Simulation summary

InGaZnO4 (R3m) with W on 6.25% of the Zn sites (7.7×10²⁰ cm⁻³), crystal with Ga and Zn in separate layers, periodic array of neutral dopants, at the undoped r2SCAN lattice, a competing form, site symmetry m by DFT-r2SCAN (remark: not checked against measurements) => energy relative to the preferred form with site symmetry 3m 0.76 eV, mean nearest-neighbor distance of W 1.991 Å, shortest nearest-neighbor distance of W 1.819 Å, longest nearest-neighbor distance of W 2.177 Å, displacement of W from the lattice site 0.22 Å
Tl-substituted 4H-SiC (P63mc, 6.25% of C atoms replaced, dopant density 3.0×10²¹ cm⁻³), periodic array of neutral dopants, site beside 4 Si (hexagonal), at the undoped r2SCAN lattice, a competing form, moved to the site beside 4 Si (quasi-cubic), site symmetry 3m by DFT-r2SCAN (remark: not checked against measurements) => energy relative to the preferred form with site symmetry 3m 0.19 eV, mean nearest-neighbor distance of Tl 2.359 Å, shortest nearest-neighbor distance of Tl 2.286 Å, longest nearest-neighbor distance of Tl 2.384 Å, displacement of Tl from the lattice site 0.02 Å
AlP (F-43m) with O on 1.56% of the P sites (3.8×10²⁰ cm⁻³), periodic array of neutral dopants, at the undoped r2SCAN lattice, a competing form, site symmetry -43m by DFT-r2SCAN (remark: not checked against measurements) => energy relative to the preferred form with site symmetry 3m 0.42 eV, mean nearest-neighbor distance of O 2.108 Å, displacement of O from the lattice site 0.00 Å